Q: What does rSCAN give for Cd4AsSe2I [I-4] (remark: doubtful: it includes the strain energy of another functional's geometry)?
A: The ΔHf is -0.58 eV per atom.

Q: What does DFT-HSE06 give for monoclinic In₄GaPAs₄ [Cm]?
A: The ΔHf is -0.37 eV per atom.

Q: What does DFT-HSE06 give for trigonal Sr₃Ta₂TiO₉ [P3̄m1]?
A: The ΔHf is -3.06 eV per atom.

Task: estimate the BLYP result for Zn2SiO4-V [Imma] (remark: doubtful: it includes the strain energy of another functional's geometry).
Answer: ΔHf -1.96 eV per atom
In the lab, Zn2SiO4 (R-3) shows a formation enthalpy of -1636.7 kJ/mol (298 K).

Q: What does DFT-HSE06 give for trigonal Ir₂Rh [P3̄m1] (remark: doubtful: it includes the strain energy of another functional's geometry)?
A: The ΔHf is -0.01 eV per atom.

Q: What does MACE-MPA-0 (machine-learned potential) give for monoclinic Ti₂W₂C₃ [C2/m]?
A: The ΔHf is -0.56 eV per atom.

Q: What does DFT-PBEsol give for tetragonal TiNbGe [P4/nmm]?
A: The ΔHf is -0.57 eV per atom.

Task: estimate the DFT-HSE06 result for monoclinic Mg₃Be₃NiO₈ [C2/m].
Answer: ΔHf -2.10 eV per atom

Task: estimate the SevenNet-l3i5 (machine-learned potential) result for tetragonal Ti₂CoCu [P4mm] (remark: doubtful: it relaxed to a cell whose proportions differ from the given one's by over 8%).
Answer: ΔHf -0.22 eV per atom

Task: estimate the SevenNet-l3i5 (machine-learned potential) result for monoclinic Sc₅O₂ [C2/c].
Answer: ΔHf -1.82 eV per atom

Task: estimate the PET-MAD-S 1.6 (machine-learned potential) result for Zn2CdIn3P3Se3 [Cm].
Answer: ΔHf -0.59 eV per atom

Q: What does OFR2 give for rhombohedral Lu₄Zr₃TiO₁₄ [R3̄m] (remark: doubtful: it includes the strain energy of another functional's geometry)?
A: The ΔHf is -3.50 eV per atom.

Task: estimate the DFT-HSE06 result for tetragonal Co₈Au [I4/mmm] (remark: doubtful: it includes the strain energy of another functional's geometry).
Answer: ΔHf -0.01 eV per atom

Task: estimate the WC result for tetragonal Mg₃AgIn₁₂ [P4/mmm] (remark: doubtful: it includes the strain energy of another functional's geometry).
Answer: ΔHf -0.04 eV per atom

Task: estimate the rev-vdW-DF2 result for monoclinic RhSeI [P2₁/m].
Answer: ΔHf -0.48 eV per atom

Task: estimate the DFT-r2SCAN result for tetragonal V₄Pd₅ [I4/mmm].
Answer: ΔHf -0.19 eV per atom